{"compound": "Co3Si", "space_group": "Pm-3m", "system": "no spin", "method": "LDA", "average DOS within approximately ±0.4 eV of the Fermi level [states/eV per atom]": 1.565}
{"compound": "Zr4Cu4Si3Ge", "space_group": "Pm", "method": "GGA-PBEsol", "average DOS within approximately ±0.4 eV of the Fermi level [states/eV per atom]": 0.445}